Simulation summary

According to PBE0-D3(BJ), the gas-phase reaction TaF5(C2H4) → TaF5 + C2H4 has an interatomic distance from tantalum to the carbon atom of the leaving ligand in the reactant of 2.863 Å, a total WMBO to the leaving ligand of 0.23, a Bader charge of the leaving ligand in the reactant of 0.11 e and an electronic dissociation energy to frozen fragments of 69 kJ mol⁻¹. According to r2SCAN+rVV10, an O atom (bonded to C, and to Ru of the surface) of intact adsorbed CF3COOH on Ru(0001) with a quarter monolayer of atomic oxygen adsorbed at hcp hollows in a (2×2) arrangement (θ = 0.99 nm⁻²) has a bonded O–C distance of 1.23 Å, an adsorbate–substrate bond distance d(O–Ru) of 2.15 Å and a height h above the top non-H atom of the adsorbate-free slab of 0.9 Å. According to rev-vdW-DF2//r2SCAN+rVV10, the reaction [C2H2O2]H* + RuO4 → [C2H2O2]ORuO2(OH)* at a full inhibitor layer of acetic acid (bound by AcOH + OH* → C2H3O2* + H2O; 3.4 per nm²), less one molecule per cell, on amorphous SiO$_{2}$ surface with an OH density of 4.1 nm⁻² (slab cell with a surface area of 1.45 nm²) (remark: not checked against measurements; one patch of a glass that a learned potential made; the slab has a lower form) has an energy of the transition state with respect to the separated reactants of 0.87 eV, an energy barrier with respect to the adsorbed state of 1.24 eV and a reaction energy from the separated reactants to the adsorbed products of -0.85 eV. According to PBE0-D3(BJ)//ωB97X-D3(BJ), the gas-phase metathesis of IrF$_{6}$ with SiH$_{3}$N(CH$_{3}$)$_{2}$ to form Ir(N(CH$_{3}$)$_{2}$)F$_{5}$ and SiH$_{3}$F (remark: not checked against measurements; part of the path wasn't followed, so the barrier may be higher; strong spin-orbit coupling is left out) has a transition-state enthalpy at 298 K (relative to the separated reactants, doublet path) of -4.5 kJ/mol.